formula & space group & method & mean interband ε2 from 800 to 2500 nm \\
\hline
Mg4PtSi2 & R-3m & DFT (r2SCAN) & 16 \\
Pt9InGa2 & P4/mmm & DFT (r2SCAN) & 25 \\
TaW$_{3}$ & Cmcm & DFT (r2SCAN) & 33 \\
BaMg2GeSi & I4mm & DFT (r2SCAN) & 12 \\
Pd3Cu5 & Cmmm & DFT (r2SCAN) & 20 \\
Hf$_{3}$ZrCN$_{3}$ & Pm$\bar{3}$m & DFT (r2SCAN) & 15 \\
Hf$_{2}$AuGa$_{3}$ & Cm & DFT (r2SCAN) & 36 \\
Ni$_{2}$IrSi & Fmmm & DFT (r2SCAN) & 44 \\